DFT results

Compound  Space group  System  Method  Remark  Magnetic moment per atom [μ_B/atom]  measured
tetragonal Cu$_3$Ni intermetallic  #139  with the lattice vectors of Cu$_3$Al  r2SCAN meta-GGA  -  0.0  -
ZrMn2O6  P-31m  -  r²SCAN+rVV10  not the ground state  0.7  -
orthorhombic TiAg intermetallic  #51  -  r²SCAN+SOC  -  0.7  -
tetragonal Ni$_5$Ag intermetallic  #123  with the lattice vectors of Ni$_5$Cu  r2SCAN meta-GGA  -  0.6  -
trigonal VMoS$_3$Se  #156  -  DFT-LDA  -  0.0  -
η-manganese(II) nitride  -  under uniaxial strain of -2.4% in the [001] direction, other dimensions fixed  DFT (PBEsol)  -  0.0  -
hexagonal Mn$_3$Pb intermetallic  #194  -  optB86b-vdW  -  1.2  -
orthorhombic FePt$_2$ intermetallic  #71  -  HSE12s  doubtful: it relaxed to a cell whose proportions differ from the given one's by over 8%  1.5  -
rhombohedral MnRu$_4$Ga$_3$ intermetallic  #166  with the lattice vectors of MnCo$_4$Ga$_3$  r²SCAN+rVV10  -  0.3  -
trigonal tantalum tungsten vanadium sulfide (TaWV$_2$S$_8$)  #156  -  PBEsol+SOC  -  0.1  -
L12 Pd$_3$Cr  -  applied [110]–[001] shear of +4.5%  r2SCAN meta-GGA  not the ground state  0.8  -
monoclinic Mn$_3$MgSeTe$_3$  #5  -  PBEsol+SOC  -  0.0  -
L12 FeNi$_3$  -  -1.2% (001) biaxial strain  DFT (PBEsol)  -  1.2  unstrained FeNi3 (Cu3Au type, Pm-3m): saturation moment per atom 1.2 μB (0 K, ordered state)
γ′-Ni3Al  Pm-3m  +1.6% biaxial strain in the (001) plane, other dimensions held  r²SCAN+rVV10  -  0.2  unstrained Ni3Al (L12, Pm-3m): saturation moment per atom 0.0575 μB
cubic potassium titanium ruthenium fluoride (K$_2$TiRuF$_6$)  #225  -  r2SCAN meta-GGA  doubtful  0.2  -
trigonal MnW$_2$Se$_4$Te$_2$  #156  -  PBEsol+SOC  not the ground state  0.2  -
cubic nickel germanide (Ni$_7$Ge)  #225  -  r²SCAN+SOC  -  0.5  -
Mn2Rh2BiSb  P-4m2  -  PBEsol+SOC  -  1.2  -
CoNi3Cu8  P-3m1  -  OFR2  -  0.2  -
Cu2MnSiSe4  I-42m  -0.8% biaxial strain in the (001) plane  DFT (PBEsol)  -  0.6  -
rutile vanadium dioxide  #136  ε_[110] = -1%, uniaxial  DFT (PBEsol)  -  0.3  -
rhombohedral barium strontium manganese oxide (Ba$_2$SrMn$_2$O$_8$)  #166  -1.5% (0001) biaxial strain  HSE06 hybrid DFT  -  0.3  -
tetragonal calcium vanadium oxide (Ca$_2$VO$_4$)  #139  -  DFT-LDA  -  0.1  -
Ir2CoGa  P4/mmm  -  HSE06 hybrid DFT  not the ground state  0.8  -